r2SCAN run on Al2Se3 (Cc) finished: C44 = 23.1 GPa, C55 = 22.0 GPa, C66 = 20.5 GPa, C15 = -3.2 GPa, C25 = -0.9 GPa, C35 = -5.4 GPa
r²SCAN+rVV10 and r²SCAN run on Cs4SrSn3Se9 (R3) finished: C11 = 32.4 GPa, C12 = 11.4 GPa, C13 = 13.6 GPa, C33 = 42.8 GPa, C44 = 11.0 GPa, C14 = -1.1 GPa
r²SCAN+U run on LiInMo₃O₈ (P3m1) finished: C11 = 373 GPa, C12 = 143 GPa, C13 = 118 GPa, C33 = 253 GPa, C44 = 77.5 GPa, C14 = -10.4 GPa
r²SCAN+rVV10 and r²SCAN run on CuAuAl₂Te₄ (I4̄) finished: C11 = 78.8 GPa, C12 = 47.9 GPa, C13 = 49.6 GPa, C33 = 78.2 GPa, C44 = 30.9 GPa, C66 = 31.8 GPa
r²SCAN+rVV10 and r²SCAN run on Ba₂CdAs₂ (Cmc2₁) finished: C11 = 83.7 GPa, C12 = 26.0 GPa, C13 = 27.3 GPa, C22 = 62.7 GPa, C23 = 29.0 GPa, C33 = 54.9 GPa
r²SCAN+rVV10 and r²SCAN run on InGa₂Sb₃ (Cc) finished: C46 = -8.3 GPa
r²SCAN+rVV10 and r²SCAN run on Sr₃As₄ (Fdd2) finished: C11 = 76.6 GPa, C12 = 27.7 GPa, C13 = 22.2 GPa, C22 = 79.8 GPa, C23 = 25.9 GPa, C33 = 80.3 GPa
r2SCAN run on Sr4Sb6O19 (I23) finished: C11 = 207 GPa, C12 = 37.0 GPa, C44 = 34.2 GPa
r2SCAN run on Sn₂IF₃ (C222₁) finished: C44 = 9.7 GPa, C55 = 13.2 GPa, C66 = 9.5 GPa
r²SCAN+rVV10 and r²SCAN run on Tl₃VSe₄ (I4̄3m) finished: C11 = 52.5 GPa, C12 = 15.5 GPa, C44 = 5.0 GPa
r2SCAN run on AgInGeS₄ (I4̄) finished: C11 = 50.6 GPa, C12 = 25.1 GPa, C13 = 28.6 GPa, C33 = 49.9 GPa, C44 = 25.1 GPa, C66 = 28.1 GPa
r2SCAN run on AlPS₄ (I4̄) finished: C16 = 1.8 GPa